First-principles data

When the etch step COF2(g) → COF (on 1 P) + F (on 1 Ga) (COF2 breaking its C-F bond) on GaP(110) at zero adsorbate coverage (1.25 nm² cell) is calculated with RPBE//r2SCAN+rVV10 (remark: not checked against measurements; the path starts from an adduct; the saddle covers only a later part of the step; the saddle covers only part of the step), the reverse barrier is 0.75 eV.

We ran PBE0-D3(BJ)/SMD//B3LYP-D4 on the aqueous-phase hydrolysis of the Ge-Si linkage by H$_3$O⁺ in the Ge(OH)$_3$-SiH$_3$ cluster representing SiGe (3 further explicit waters, etchant at 1 mol/L, an alternative to the lowest path found, direct path with no adduct) (remark: this method missed its lab check; probably too high, as the hydronium must stay beside the bond; ωB97M-V's barriers for Ge and SiGe are far above those from measured etch rates) and found that its ΔG‡(25 °C, largest rise from reactants or any earlier minimum) is 226.4 kJ/mol.

We ran DFT (r2SCAN) on an extra Mg atom in amorphous Ru46W28N26 (relaxed from the largest voids, mean over sites) (remark: a learned potential made the glass) and found that its Bader partial charge of magnesium at the transition state of the lowest-activation-energy hop is 1.66 e, its Bader volume of Mg at the transition state of the easiest hop is 5.0 Å3, its m_Mg at the transition state (TS) of the lowest-barrier hop is 0 Bohr magnetons and its d$_{min}$(Mg–X), X = any atom, at the lowest-energy-barrier saddle point is 2.00 Å.

We ran r2SCAN+rVV10 on a shorted capacitor of tetragonal (P4mm) KNbO3 (001) between V(001) electrodes (16 cation planes thick, ending in NbO2 below and KO above, bcc V strained to fit the film, abrupt single-domain model, polarized away from the top interface, reached by spontaneous reversal from the opposite polarity, at the interface that the polarization points toward) (remark: not checked against measurements; the electrode is strained by up to 5.8%) and found that its interfacial O–V contact density (O in the film, V in the electrode) is 12.7 per nm², its shortest O(film)–V(electrode) distance is 1.96 Å, its ⟨d⟩ of O(film)–V(electrode) contacts is 1.96 Å, its interfacial Nb–V contact density (Nb in the film, V in the electrode) is 31.7 per nm², its shortest Nb(film)–V(electrode) distance is 2.76 Å and its ⟨d⟩ of Nb(film)–V(electrode) contacts is 2.89 Å.

We ran r2SCAN ΔSCF on r2SCAN+rVV10 geometries on a C atom (bonded to 2 O, and to N of the surface) of intact adsorbed CO2 on beta-Si$_3$N$_4$ (0001) (clean surface) (coverage 0.67 per nm²) (remark: its lab check passed, but had no case like this; the surface is metastable, as it has a lower form; less sure, as electrons probably drifted into a level that the hole pulls down) and found that its C 1s binding energy (referenced to the vacuum level of the adsorbate-free surface, calibrated to one measured line) is 295.53 eV.

We ran PBEsol on rescaled r2SCAN geometries on a substrate-free layer, 0.62 nm thick, parallel to the (110) plane of cobalt monosilicide (CoSi) [P2$_1$3] (12 atomic layers, both faces Si-terminated and cut 0.58 Å above the next Co/Si layer, with 3.7 O atoms/nm² adsorbed in an ordered layer on the top face) (remark: functionals differ widely on its moments) and found that its maximum atomic magnetic moment is 0.21 Bohr magnetons, its minimum local magnetic moment (negative if antiparallel to the largest) is -0.11 Bohr magnetons and its signed sum of atomic magnetic moments in the 17-atom cell is 0.22 Bohr magnetons.

When OH⁻-induced cleavage of the Si-C bond of SiF$_3$-CH$_2$NH$_2$ in water (cluster model of an as-deposited or plasma-treated low-k film) (3 further explicit waters, etchant at 1 mol/L, associative path) is calculated with PBE0-D3(BJ)/SMD//B3LYP-D4 (remark: this method missed its lab check), the free energy of the product complex with respect to the isolated reactants at 25 °C is -163.3 kJ/mol.

When Pd at the Σ13 (510) symmetric tilt grain boundary about [001] in fcc Cu (most stable site, one solute atom per 0.98 nm²) is calculated with DFT (r2SCAN), the distance from the Pd solute to the nearest Cu atom is 2.63 Å, the Bader charge of the Pd solute is -0.27 e and the Voronoi atomic volume of segregated Pd is 15.0 Å3.

When cleavage along the (100) plane of potassium tantalate (KTaO$_3$) [Pm-3m] (cubic perovskite structure, cut between atomic planes 2.00 Å apart, with K and O outermost on one side and Ta and O on the other) is calculated with DFT (r2SCAN) (remark: not checked against measurements; may depend on the slab's thickness), the relaxed cleavage energy (sum over both faces, 1×1 cell) is 2.51 J/m², the unrelaxed cleavage energy (total for both faces) is 3.96 J/m² and the unrelaxed cleavage energy per broken bond is 0.79 eV.

We ran DFT (r2SCAN) on an additional gold atom in the amorphous Ru$_{72}$B$_{28}$ matrix (relaxed from the largest voids, mean over sites) (remark: this method missed its lab check; a learned potential made the glass; some hops end in hardly any well; single hops understate the barrier to diffusion) and found that its smallest single-jump activation barrier is 2.39 eV.

We ran hybrid DFT (HSE06) on the $\mathrm{F_{O}}$-$\mathrm{V_{O}}$ complex in A-lanthanum oxide (charge -1, spin 1, on the O site with 6 La at a mean 2.73 Å and the O site with 4 La at a mean 2.39 Å, about Cs symmetry, nucleus: La with 5 O at 2.31 to 2.84 Å and 1 F at 2.95 Å, 3.81 Å from the atom with the most spin, mean of 2 alike) and found that its Voronoi spin population of the atom is 0.163 electrons, its s-orbital spin population in the atom's PAW sphere is 0.002 electrons, its site-projected net spin of p character (PAW sphere) is 0.007 electrons, its N$_d$↑ − N$_d$↓ in the atom's PAW sphere is 0.059 electrons and its f-orbital spin population in the atom's PAW sphere is 0.009 electrons.

We ran HSE06 on r2SCAN geometries on an O atom (bonded to 3 Ga; 2.59 Å from the defect) at interstitial H (charge -1; as a hydroxyl; nearest metals Ga at 2.4 Å, Ga at 2.6 Å, Ga at 2.8 Å, Ga at 2.8 Å and Ga at 2.9 Å) in amorphous Ga2O3 (remark: such values missed their lab check; a learned potential made the glass; metals trap two of the electrons) and found that its ¹⁷O quadrupolar coupling constant C_Q is 5.76 MHz.

When H loss from Si$_2$H$_6$* to give SiH$_3$SiH$_2$* and H* on the Si-terminated (10-12) facet of NbSi$_2$ already carrying 13.7 Si adatoms per nm² (1.53 nm² cell) is calculated with r2SCAN+rVV10//rev-vdW-DF2 (remark: the same calculation in rev-vdW-DF2 missed its lab check on clean surfaces' barriers; the layer has a lower arrangement that the search missed), the energy barrier for the surface reaction from the adsorbed initial state is 0.56 eV, the transition-state energy relative to the separately adsorbed products is 1.68 eV and the apparent activation barrier, referenced to the gas-phase reactant is 0.14 eV.

We ran HSE06+D3(BJ)//r2SCAN+rVV10 on Zn_6 supported on hydroxylated α-Al$_2$O$_3$ (0001) with 15.3 bridging OH/nm² (unreacted with the surface) (remark: the same calculation in r2SCAN+rVV10 missed its lab check; the flat form isn't level) and found that its ΔE(upright or heaped − flat-lying) is -0.16 eV.

When γ-InSe:P (R3m) with 3.12% of Se replaced by P (5.3 × 10^20 cm^-3) (bulk layered crystal, periodic array of neutral dopants, site beside 3 In (in its layer's lower half, along z), at the undoped r2SCAN+rVV10 lattice, site symmetry 3m, no spin-orbit coupling) is calculated with r2SCAN on r2SCAN+rVV10 geometries (remark: the same calculation in HSE06 missed its lab check; another form is close in energy, and other methods may prefer it), the upward shift of the absorption onset energy is 0.506 eV, the hole optical effective mass is 0.556 m_e and the Drude plasma frequency is 1.15 eV.

When the MoO$_2$Br$_2$* → MoOBr$_2$* + O* step on Si-terminated t-MoSi$_2$(112) at a CH$_3$ precoverage of 6.5 nm⁻² (1.24 nm² cell) is calculated with rev-vdW-DF2 (remark: the layer has a lower arrangement that the search missed; the saddle has no imaginary mode on a rigid slab; the surface itself rearranges; the layer rearranges into a higher form than its reference, and a lower one may exist; may include a further rebuilding of the surface), the length of the breaking Mo-O bond in the transition state is 2.89 Å, the Bader charge on the adsorbate in the transition state (net) is -3.44 e and the zero-point energy correction to the forward activation energy is -0.02 eV.

We ran DFT (r2SCAN) on gadolinium-doped Hf$_{0.75}$Zr$_{0.25}$O$_2$ in the polar Pca2_1 phase, Gd on 6.25% of cation sites with compensating V_O on 1.56% of O sites (stress-free, one quasi-random Hf23Zr7Gd2O63 cell, uniform polarization reversal with the polar and spacer layers swapping roles) (remark: not checked against measurements) and found that its activation barrier for ferroelectric switching is 57.6 meV per formula unit, its energy of the switched state referenced to the as-built state, dopants staying on the same sites is 19.0 meV per formula unit and its spontaneous polarization P$_s$ (half the switched charge along c) is 46.6 μC cm⁻².

We ran B3LYP-D4/C-PCM on the first intermediate in the aqueous cleavage of the Si-N bond of Si(NHSiH3)(NH2)2-NHSiH3 (a cluster model of silicon nitride) by two HF (3 further explicit waters, etchant at 1 mol/L, its parts already together, associative path; at this point: adduct) and found that its Si-N bond distance (bond to the leaving group) is 1.747 Å, its length of the new Si-F bond is 1.750 Å and its angle subtended at the central atom by the added group and the leaving group is 90 deg.

We ran PBE0-D3(BJ)/SMD//B3LYP-D4 on the aqueous cleavage of the Si-N bond of Si(NH2)3-NH2 (a cluster model of silicon nitride) by water (helped by H3PO4) (3 further explicit waters, etchant at 1 mol/L, associative path) (remark: this method missed its lab check) and found that its ΔG‡(TS1) vs. separated reactants (Si–O formation, 25 °C) is -3.8 kJ/mol, its G$_{rel}$ of the 1st intermediate (adduct, T = 25 °C, referenced to separated reactants) is -21.5 kJ/mol, its G(INT2, adduct) − G(separated reactants) at 25 °C is -77.1 kJ/mol and its free energy of the H-transfer transition state TS3 relative to the isolated reactants at 25 °C is -72.3 kJ/mol.

When a perovskite SrTiO$_3$ supercell of 8 formula units with 1 Sr replaced by Bi and another 1 by Na (lowest arrangement found, stress-free, space group P1, pseudocubic axes a ≤ b ≤ c, single domain at 0 K and fixed strain) is calculated with r2SCAN+rVV10 with PBEsol's Born charges and ε∞ (remark: this method missed its lab check; a very soft mode makes the permittivity uncertain along one axis; functionals disagree over twofold along one direction; functionals give different space groups; the cell is polar, so this may be a frozen ferroelectric's response; its force constants are noisier than usual; omits the quantum motion that keeps real SrTiO3 non-polar), the mean static relative permittivity is 365, the static relative permittivity along the a axis is 181, the ε$_b$(0) is 850 and the static dielectric constant along c is 68.4.

When a Ga atom (bonded to 5 O; 3.94 Å from the defect) at an O vacancy (charge +2; the missing O was bonded to 1 In and 2 Ga; nearest metals In at 2.2 Å, Ga at 2.4 Å, Ga at 2.8 Å, Ga at 2.9 Å and Zn at 3.0 Å) in amorphous In-Ga-Zn oxide (In:Ga:Zn = 1:3:2) is calculated with DFT (r2SCAN) (remark: such values missed their lab check; a learned potential made the glass), the C_Q (e²qQ/h) of ⁷¹Ga is -16.7 MHz and the electric-field-gradient (EFG) asymmetry η is 0.76.

We ran ωB97M-V/C-PCM//B3LYP-D4 on Si–O bond cleavage in Si(OH)$_2$F-OSiH$_3$ (a cluster model of SiO$_2$) by HF in aqueous solution (6 further explicit waters, etchant at 1 mol/L, associative path) (remark: this method missed its lab check) and found that its G(reactant complex) − G(separated reactants) at 25 °C is 24.8 kJ/mol, its ΔG‡(TS1) vs. separated reactants (Si–F formation, 25 °C) is 45.6 kJ/mol, its G$_{rel}$ of the 1st intermediate (adduct, T = 25 °C, referenced to separated reactants) is 24.7 kJ/mol, its Gibbs free energy change from the isolated reactants to the second transition state (hydrogen transfer) at 25 °C is 40.2 kJ/mol, its G(INT2, adduct) − G(separated reactants) at 25 °C is 35.1 kJ/mol and its Gibbs free energy change from the isolated reactants to transition state 3 (silicon–oxygen bond scission) at 25 °C is 34.7 kJ/mol.

When Mo on the Si site at the (131) twin boundary in C54 TiSi$_2$ (one solute atom per 0.73 nm², with a the shortest axis and c the longest) is calculated with DFT (r2SCAN) (remark: not checked against measurements), the ΔW$_{sep}$ per solute atom (Rice-Wang), solute at the most stable site of either fracture surface, negative for embrittlement is 0.16 eV, the areal change in separation energy caused by the solute, for the most favorable site on either fracture surface is 0.04 J/m² and the surface segregation energy from a substitutional site in bulk TiSi$_2$, solute at its most stable site on either fracture surface (negative if bound) is -0.92 eV.

When the reaction RuCp2* → Ru(Cp)* + (Cp)* on Ru(10-15) precovered with 1.8 (Cp) per nm² (1.69 nm² cell) is calculated with r2SCAN+rVV10//rev-vdW-DF2 (remark: the same calculation in rev-vdW-DF2 missed its lab check on clean surfaces' barriers), the apparent activation barrier, referenced to the gas-phase reactant is -2.77 eV.